First-principles data

When Bi₃Se₄ in R3̄m, rhombohedral (at 1 gigapascals) is calculated with rev-vdW-DF2, the DOS within ~0.2 eV of E_F is 0.421 states/eV per atom.
We ran LDA on Mo3Fe2 in P4/mmm and found that its net magnetization is 0.67 μB/atom.
We ran HSE06 on TaAg₃Al₂ in P6₃/mmc, hexagonal and found that its calculated energy band gap is 0.00 eV.
We ran PBEsol on ordered Mg₀.₈Zn₀.₂S₀.₈Se₀.₂ in R3m, rhombohedral and found that its formation energy per atom is -1.26 eV/atom.